Calculated properties

Calculations on a Zn atom (bonded to 4 O; to 5 O without the defect; 3.64 Å from the defect) at interstitial H (charge -1; as a hydroxyl; nearest metals In at 2.6 Å, Ga at 2.6 Å, In at 2.7 Å, Ga at 2.8 Å and In at 2.8 Å) in amorphous In-Ga-Zn-O (In:Ga:Zn = 2:3:1) with LAK on r²SCAN geometries (remark: such values missed their lab check; a learned potential made the glass; metals trap two of the electrons, and in HSE06 such forms are almost never as stable as charge +1; includes a lasting rearrangement of the glass) yield a ⁶⁷Zn quadrupole coupling constant (C_Q) of -26.0 MHz.
Calculations on gaseous KC3H9OSi in the saturated vapor over solid K4(OSiMe3)4 (molecular solid crystallizing in F-43c, primitive cell containing 2 formula units) with r²SCAN-D4//rev-vdW-DF2 (remark: the same calculation in rev-vdW-DF2 missed its lab check on differences between like compounds; melting and decomposition are ignored; this method overstates metal-organics' vapor pressures, on average over tenfold) yield a mol. frac. at temp. where VP is 1 Torr of 9.9e-08.
With r²SCAN+rVV10 on rev-vdW-DF2 geometries, we obtain for an ordered monolayer of the alcohol C18H38O (R-OH → RO* + H*, R = octadecyl, H* on a surface anion) on clean rutile SnO2 (110) surface (Γ = 4.66 molecules nm⁻², 2/cell) (remark: not checked against measurements; sensitive to the slab's thickness; protons moved, so the layer isn't quite the equation's product) a ΔE_rxn per molecule (vs uncoated surface + gas, negative if favourable) of -3.08 eV.
With DFT-HSE06, we obtain for H at an interstitial site in amorphous In-W-Zn oxide (In:W:Zn = 3:1:2 at. ratio) (realization no. 5 of the 155-atom cell, electron chemical potential at the CBM, atomic reference ½H2) (remark: a learned potential made the glass; not checked against measurements; includes a lasting rearrangement of the glass) a defect formation energy at the lowest-energy site (q = -1, OH beside two trapped electrons) of -1.47 eV.
Calculations on interstitial Mo in Al2SbAs [P-4m2] (an ordered alloy) with G₀W₀@r²SCAN + r²SCAN+rVV10 relaxation energies (remark: a lower state may be missing; spin-orbit coupling matters here, and is left out; less sure for a partly filled d or f shell; not converged with the cell's size; not checked against measurements) yield a trap level Et − Ev (+/0) of 0.95 eV.
Calculations on the Sc–Sc complex (Sc_{Zr}–Sc_{Zr}) in monoclinic ZrO2 (charge -1, spin 1/2, about C1 symmetry, nucleus: O with 2 Sc at 2.15 to 2.19 Å and 1 Zr at 2.24 Å, with the most spin) with DFT-HSE06 (remark: this charge is never the stable one) yield a ¹⁷O HFC principal value Aii (lowest in magnitude) of 83.8 MHz, an intermediate-magnitude principal value of the ¹⁷O hyperfine tensor of 84.5 MHz, a largest-magnitude principal value of the ¹⁷O hyperfine tensor of -297 MHz and a core contribution to the ¹⁷O Fermi contact term of 108 MHz.
Calculations on an O atom (bonded to 2 In and 1 Zn; 3.89 Å from the defect) at an O vacancy holding two H (charge +2; as one H on metal and a hydroxyl; the missing O was bonded to 3 In and 1 Zn; nearest metals In at 2.1 Å, In at 2.2 Å, Zn at 2.7 Å, In at 2.7 Å and Zn at 2.9 Å) in amorphous In-Ga-Zn-O (In:Ga:Zn = 3:1:1) with DFT-r2SCAN (remark: not checked against measurements; a learned potential made the glass; without the cell's charged background, about 0.2 eV higher per unit of positive charge; with the core hole its sign may differ) yield an initial-state ΔBE(O 1s) vs. the O mean in the defect-free film of 0.60 eV and a change in the atom's initial-state O 1s binding energy on introducing the defect of 0.27 eV.
With DFT-r2SCAN, we obtain for an O atom (bonded to 1 In, 1 Ga and 1 Zn; 3.15 Å from the defect) at interstitial H (charge -1; as H on metal; nearest metals In at 1.8 Å, Zn at 2.5 Å, Ga at 2.9 Å, In at 3.1 Å and Ga at 3.1 Å) in a-InGaZnO4 (cooling rate 3 K/ps) (remark: not checked against measurements; a learned potential made the glass; usually not the lowest form at this charge; includes a lasting rearrangement of the glass; without the cell's charged background, about 0.2 eV higher per unit of positive charge; with the core hole its sign may differ) an initial-state ΔBE(O 1s) vs. the O mean in the defect-free film of 0.11 eV and a change in the atom's initial-state O 1s binding energy on introducing the defect of -0.02 eV.
With HSE06 ΔSCF on r²SCAN+rVV10 geometries, we obtain for a surface N atom (bonded to H and 2 Si, and to Hf of the adsorbate; 0.8 Å below the adsorbate-free surface's top heavy atom) beside intact adsorbed HfCl4 on amorphous Si3N4 terminated with 4.3 F and 4.3 NH per nm² (coverage 0.86 × 10¹⁴ cm⁻²) (remark: its lab check passed, but had no case like this; one small patch, and a learned potential made the glass; the surface is metastable, as it has a lower form) a N 1s BE (vs. E_vac of the adsorbate-free surface, one-point calibration to experiment) of 403.56 eV and a XPS chemical shift of N 1s from the substrate component of 0.65 eV.
Calculations on an O atom (neighbours Ga at 1.89 Å (which has 4 O), Zn at 1.97 Å (4 O), Zn at 2.01 Å (4 O), In at 2.25 Å (6 O); 3.89 Å from the defect) at an O vacancy (charge +2; the missing O was bonded to 1 In, 1 Ga and 1 Zn; nearest metals Zn at 2.7 Å, Zn at 2.7 Å, Ga at 2.8 Å, In at 3.1 Å and Ga at 3.6 Å) in amorphous In-Ga-Zn-O (In:Ga:Zn = 2:1:2) (1 eV smearing, energy calibration from the experimental ZnO peak position) with r²SCAN with half a core hole (remark: such values missed their lab check; a learned potential made the glass; includes a lasting rearrangement of the glass) yield an oxygen K-edge XAS onset (0.25 Mb cross-section threshold) of 532.31 eV, a centroid energy of the O K-edge absorption spectrum between 528 and 548 eV of 538.73 eV, a X-ray absorption peak energy Ep (O K edge, 1st of 2 peaks) of 536.3 eV and an O K-edge XAS peak position (peak 2 of 2) of 539.2 eV.
With DFT-PBEsol, we obtain for a single Ni adatom on Ir(111) under 1.5% of biaxial compression (remark: the same calculation in r2SCAN+rVV10 missed its lab check on metal adatoms) an Ead, free-atom reference (negative for exothermic adsorption) of -4.592 eV.
Calculations on O at an interstitial site in amorphous In-Ga-Zn oxide (In:Ga:Zn = 5:1:3 at. ratio) (site whose relaxed q = 0 state is a peroxy group, bonds in Å: first O to Zn 1.97 and In 2.35, second O to In 2.11 and 2.16) with DFT-HSE06 (remark: a learned potential made the glass; not checked against measurements, and a related check on crystals missed; the RPA puts such levels lower in energy; one site in one model) yield a trap depth Ec − Et (0/2−) of 0.70 eV.